Calculated properties

* ScPd2 [C2/m]: DFT-r2SCAN formation energy -0.90 eV/atom
* Sr2Au4In5 [Immm]: DFT-r2SCAN states at the Fermi level 0.36 per eV per atom
* Co3Ti(PO4)4 [Pm]: r²SCAN+U mean Bader basin volume (Co) 8.6 Å³, mean Bader basin volume (Ti) 7.1 Å³, mean Bader basin volume (P) 2.8 Å³, mean Bader basin volume (O) 14.3 Å³
* La2Co4Ge3Sb [P4mm]: DFT-r2SCAN elastic constant (C11) 193 GPa, elastic constant (C12) 51.3 GPa, elastic constant (C13) 70.9 GPa, elastic constant (C33) 143 GPa, elastic constant (C44) 71.5 GPa, elastic constant (C66) 64.6 GPa
* AgInGa4Te8 [C2]: r²SCAN+rVV10 formation energy -0.37 eV/atom
* Sr3TcH7 [P63/mmc]: DFT-r2SCAN hole mass (in the ab plane) 3.7 m_e, hole mass (along c) 6.8 m_e
* Ca2PdZn3Ga4 [P-4m2]: DFT-r2SCAN colour CIELAB (L*) 85, colour CIELAB (a*) 4, colour CIELAB (b*) 14, colour CIELAB (C*) 14
* Ac2(CN2)NI [Cmmm]: DFT-r2SCAN nearest neighbours (C–N) 1.23 Å, nearest neighbours (Ac–N) 2.45 Å, nearest neighbours (Ac–I) 3.39 Å
* TiV6Al2 [C2/m]: DFT-r2SCAN log moment slope with log volume 2.94, hydrostatic bulk modulus 126 GPa
* C12H14O2 [P-1]: r²SCAN+rVV10 mean electron effective mass 5.40 m_e
* SrPd2SnP [P4/nmm]: DFT-r2SCAN interband ε2 (0.5 eV) 37, interband ε2 (0.75 eV) 28, interband ε2 (1 eV) 25, interband ε2 (1.25 eV) 21, interband ε2 (1.5 eV) 16, interband ε2 (2 eV) 9.7
* CrRhPd6 [P4/mmm]: DFT-r2SCAN elastic constant (C11) 298 GPa, elastic constant (C12) 95.3 GPa, elastic constant (C13) 152 GPa, elastic constant (C33) 233 GPa, elastic constant (C44) 93.7 GPa, elastic constant (C66) 37.8 GPa
* RbNpO2(CO3) [Pmn21]: DFT-r2SCAN net magnetic moment 0.25 μB/atom
* Sr5GeBi2 [Pnma]: r²SCAN+rVV10 field gradient Vzz (Ge) 7.54 ×10²¹ V/m², field gradient's asymmetry (Ge) 0.75, quadrupole coupling size (Ge) 35.7 MHz, highest NQR line (Ge) 5.68 MHz, field gradient Vzz (Bi) 11.0 ×10²¹ V/m², field gradient's asymmetry (Bi) 0.92
* Mg2Rh4InGe [P4/mmm]: DFT-r2SCAN bulk modulus 168 GPa
* Pb3Fe2F12 [P-1]: r²SCAN+U electrons per atom (filled shells, Pb 6s) 1.9, band centre from the valence band top (filled shells, Pb 6s) -4.03 eV, electrons per atom (filled shells, Pb 6p) 0.7, band centre from the valence band top (filled shells, Pb 6p) -2.97 eV, electrons per atom (filled shells, Fe 3d) 5.5, band centre from the valence band top (filled shells, Fe 3d) -5.46 eV